Simulation summary

Within r2SCAN+rVV10, (Zn, W):ZrO₂, antipolar orthorhombic Pbca, Zn/(all cations) = 6.25%, W/(all cations) = 6.25% (stress-free, one quasi-random Zr28Zn2W2O64 cell) is found to have an average effective coordination number of O of 3.3 and a mean bond length of oxygen atoms of 2.124 Å.
Within r2SCAN, interstitial Br in TiAl in P4/mmm (most stable site, Br next to 2 Al and 4 Ti, host Al displaced off the lattice sites) (remark: run without spin, though r2SCAN would give the crystal moments) is found to have a minimum Br-Al distance of 2.26 Å, a minimum Br-Ti distance of 2.41 Å and an off-centre distance of bromine from the closest ideal aluminum site (vacated) of 1.21 Å.
the reaction SiH2I2* → SiHI2* + H* on Si-terminated NbSi2(10-12) precovered with 13.7 Si per nm² (1.53 nm² cell) was studied in harmonic transition-state theory on rev-vdW-DF2 (remark: this method missed its lab check on clean surfaces' barriers; the layer has a lower arrangement that the search missed), where its log10 of the forward rate constant in s⁻¹ at 200 °C equals 7.6, its log10 of the forward rate constant in s⁻¹ at 300 °C equals 8.4, its log10 of the forward rate constant in s⁻¹ at 400 °C equals 9.0, its log₁₀(k_−1/s⁻¹), reverse step, per site with θ = 1 for each reacting adsorbate, T = 300 °C equals 0.6 and its base-10 logarithm of the reactive sticking coefficient at 300 °C equals -3.0.
Within HSE06-D3(BJ)//r2SCAN+rVV10, the reaction O-H* + Ta(NMe2)5 → O-Ta(NMe2)4* + HNMe2 (first ligand exchange) on hydroxylated anatase-phase TiO₂ (001), terminal OH site density 4.7 per nm² (1.28 nm² cell) (remark: not checked against measurements; charge probably enters the slab's conduction band, so it's sensitive to the k-mesh and method) is found to have an adsorption energy prior to reaction, negative for binding of -0.96 eV.